DFT results

Q: What does DFT (PBEsol) give for Fe₈Co₇Ni (P4/mmm, no. 123) (at 9 GPa) (remark: doubtful)?
A: The DOS near EF (about ±0.4 eV) is 1.321 states/eV per atom, the degree of spin polarisation around EF is -37.08 % and the maximum local spin moment is 2.757 μB.

Q: What does GFN1-xTB (tight binding) give for SnSi₂ (Imma, no. 74) (under +4.5% shear between [100] and [001])?
A: The energy difference ΔE with respect to the unstrained lattice is 6.558 meV atom⁻¹ and the τ_shear is 1.861 GPa.

Q: What does DFT (PBEsol) give for PtNiGeSi (Pmn21) (-1.5% uniaxial strain along [010])?
A: The average volume per atom is 14.0 Å³ per atom.

Q: What does DFT (PBEsol) give for TiPd₃Si₃Ge (Pm, no. 6)?
A: The DOS near EF (about ±0.2 eV) is 0.517 states/eV per atom.